LDA run on cubic ordered Mg0.5Zn0.5 in Pm-3m finished: atomic volume = 16.4 A^3/atom
HSE06@PBE run on Ga4TeSe3 in P3m1, +0.5% uniaxial strain along [0001] finished: calculated bandgap = 1.14 eV
rVV10 run on α-MoCl3, -2.4% (001) biaxial strain finished: distance from Cl to its farthest first-shell neighbor = 2.523 Å, perpendicular strain ε_⊥ along the (001) normal = 1.527 %
r²SCAN run on orthorhombic PtNi2 in Immm finished: total magnetic moment per atom = 0.65 μB/atom
PBEsol run on HfZrC2 in R-3m finished: a-axis length = 3.280 Å, lattice parameter c = 16.07 Å, density ρ = 9.778 g cm⁻³, mean nearest-neighbour (NN) spacing = 2.314 Å, minimum first-shell coordination distance d_min of C = 2.308 Å, distance from C to its farthest first-shell neighbor = 2.330 Å
PBEsol run on monoclinic ordered Zr0.5Hf0.5Si2 in P2/c finished: atomic volume = 16.0 A^3/atom
PBEsol run on CdSnS2 in R-3m (remark: without LO-TO splitting) finished: highest optical phonon frequency at Γ = 239 1/cm
HSE06 run on Ge2AsP, sheet, +4.5% biaxial strain in its plane (remark: doubtful) finished: electron affinity = 4.07 eV